- Na₂Se₄TiZn in I4̄2m: HSE calculated bandgap energy 2.46 eV
- NbNi3 in Pmmn, (001) surface, slab: large: r²SCAN C adsorption energy (r2SCAN) 1.99 eV, O adsorption energy (r2SCAN) -1.16 eV, carbon adsorption energy minus oxygen adsorption energy with the r2SCAN meta-GGA functional 3.15 eV